{"compound": "SrMgGaGe2(100) surface", "space_group": "#119", "system": "8.6 Å film", "method": "rev-vdW-DF2", "remark": "doubtful: it includes the strain energy of another functional's geometry", "surface energy σ [J/m^2]": 0.81}
{"compound": "Rb5Cl4I", "space_group": "I4/mmm", "system": "(100) surface, 9.6 Å film", "method": "WC", "surface energy σ [J/m^2]": 0.22}
{"compound": "MgZrSe2(11-20) surface", "space_group": "#194", "system": "9.3 Å film", "method": "PBEsol", "surface energy σ [J/m^2]": 1.23}
{"compound": "CoPdNi2(11-20) surface", "space_group": "#156", "system": "7.7 Å film", "method": "MACE-MPA-0 (machine-learned potential)", "surface energy σ [J/m^2]": 1.96}
{"compound": "TiWCr2N2(110) surface", "space_group": "#99", "system": "4.1 Å film", "method": "HSE06", "remark": "doubtful: it includes the strain energy of another functional's geometry", "surface energy σ [J/m^2]": 2.17}
{"compound": "marcasite FeS2(100) surface", "space_group": "#58", "system": "11.0 Å film", "method": "rSCAN", "remark": "doubtful: it includes the strain energy of another functional's geometry", "surface energy σ [J/m^2]": 2.06}
{"compound": "Pd3Sn(100) surface", "space_group": "#139", "system": "8.1 Å film", "method": "HSEsol", "remark": "doubtful: it includes the strain energy of another functional's geometry", "surface energy σ [J/m^2]": 1.55}
{"compound": "Au2In2Bi(100) surface", "space_group": "#36", "system": "6.4 Å film", "method": "r2SCAN", "surface energy σ [J/m^2]": 0.54}
{"compound": "Ta4WMn5(101) surface", "space_group": "#123", "system": "11.8 Å film", "method": "PBEsol", "surface energy σ [J/m^2]": 3.66}
{"compound": "RbBeF3(001) surface", "space_group": "#19", "system": "6.3 Å film", "method": "SCAN+rVV10", "remark": "doubtful: it includes the strain energy of another functional's geometry", "surface energy σ [J/m^2]": 0.20}
{"compound": "CaAs", "space_group": "P-62m", "system": "(10-10) surface, 4.5 Å film", "method": "PET-OMat-S (machine-learned potential)", "surface energy σ [J/m^2]": 0.77}
{"compound": "L21 ScAu2Al(110) surface", "system": "11.5 Å film", "method": "LDA", "remark": "doubtful: it includes the strain energy of another functional's geometry", "surface energy σ [J/m^2]": 1.40}
{"compound": "La2FeSnO6(11-20) surface", "space_group": "#148", "system": "8.7 Å film", "method": "r2SCAN", "remark": "not the ground state", "surface energy σ [J/m^2]": 0.91}
{"compound": "AgCuAl2Te4", "space_group": "I-42m", "system": "(100) surface, 6.1 Å film", "method": "N12", "remark": "doubtful: it includes the strain energy of another functional's geometry", "surface energy σ [J/m^2]": 0.60}
{"compound": "Ti2Co2NiSi4", "space_group": "P-3m1", "system": "(11-20) surface, 7.6 Å film", "method": "HISS", "remark": "doubtful: it includes the strain energy of another functional's geometry", "surface energy σ [J/m^2]": 2.05}
{"compound": "Au3CuIn2Sn6(10-10) surface", "space_group": "#164", "system": "11.4 Å film", "method": "r2SCAN", "surface energy σ [J/m^2]": 0.54}
{"compound": "Nb2IrAl3", "space_group": "P63/mmc", "system": "(10-10) surface, 13.4 Å film", "method": "r²SCAN+SOC", "surface energy σ [J/m^2]": 1.93}
{"compound": "α-CeC2(110) surface", "system": "7.9 Å film", "method": "MS1", "remark": "doubtful: it includes the strain energy of another functional's geometry", "surface energy σ [J/m^2]": 0.70}
{"compound": "Cu5In", "space_group": "P-62m", "system": "(10-10) surface, 4.0 Å film", "method": "HSE06", "remark": "doubtful: it includes the strain energy of another functional's geometry", "surface energy σ [J/m^2]": 1.40}
{"compound": "Hf6NiSe2(10-10) surface", "space_group": "#189", "system": "19.0 Å film", "method": "r²SCAN-L", "remark": "doubtful: it includes the strain energy of another functional's geometry", "surface energy σ [J/m^2]": 1.20}
{"compound": "ScAg8", "space_group": "I4/mmm", "system": "(110) surface, 12.2 Å film", "method": "r²SCAN+SOC", "surface energy σ [J/m^2]": 0.93}
{"compound": "Sc2Ni2Zn(010) surface", "space_group": "#71", "system": "10.2 Å film", "method": "HSE06", "remark": "doubtful: it includes the strain energy of another functional's geometry", "surface energy σ [J/m^2]": 1.76}
{"compound": "BaBi2O6(010) surface", "space_group": "#70", "system": "6.1 Å film", "method": "optPBE-vdW", "remark": "doubtful: it includes the strain energy of another functional's geometry", "surface energy σ [J/m^2]": 0.81}
{"compound": "HfNbMn2", "space_group": "P4/mmm", "system": "(110) surface, 4.3 Å film", "method": "LDA", "remark": "doubtful: it includes the strain energy of another functional's geometry", "surface energy σ [J/m^2]": 2.59}